- non-polar orthorhombic (Pbcn) HfO2 with Mg on 6.25% of the cation sites and Mo on 6.25% of the cation sites, stress-free, one quasi-random Hf28Mg2Mo2O64 cell: HSE06 on r²SCAN+rVV10 geometries (remark: not checked against measurements) theoretical band gap (counting any defect levels) 3.46 eV
- amorphous multicomponent oxide with In, Ga and Zn cations in a mole ratio of 4:1:1, Zn atom (bonded to 4 O; 3.97 Å from the defect) at interstitial H (charge -1; as H on metal; nearest metals Zn at 1.8 Å, In at 1.8 Å, Zn at 3.2 Å, Ga at 3.4 Å and Ga at 3.7 Å): r²SCAN (remark: such values missed their lab check; a learned potential made the glass; usually not the lowest form at this charge; includes a lasting rearrangement of the glass) quadrupole coupling C_Q of ⁶⁷Zn 16.8 MHz, field-gradient asymmetry η 0.53
- a-SiCN:H with 21 at.% H (modeled as Si$_{46}$N$_{32}$C$_{26}$H$_{28}$), reaction Si-N + H2 → Si-H + H-N of one molecule with one Si-N bond, one site chosen for a low TS energy: bond length 1.87 Å, Si under attack bound to 3 N and 1 C, departing N bound to 3 Si at 108° and 133° from the bond: PBE0-D3(BJ) on r²SCAN+rVV10 geometries (remark: the glass is a bond-switching model; this glass's gap and easiest reactions may be those of defects) theoretical gap of the cell at Γ (before the molecule comes) 4.64 eV, theoretical gap of the cell at Γ (with the molecule beside it, before it reacts) 4.63 eV, theoretical gap of the cell at Γ (at the transition state) 4.63 eV, theoretical gap of the cell at Γ (in the product) 4.60 eV
- amorphous Ga-Zn oxide (Ga:Zn = 1:5), O atom (bonded to 3 Zn; 3.72 Å from the defect) at interstitial H (charge -1; as H on metal; nearest metals Zn at 1.6 Å, Zn at 1.8 Å, Zn at 3.1 Å, Zn at 3.2 Å and Ga at 3.3 Å): LAK on r²SCAN geometries (remark: such values missed their lab check; a learned potential made the glass; usually not the lowest form at this charge) quadrupole coupling C_Q of ¹⁷O 4.31 MHz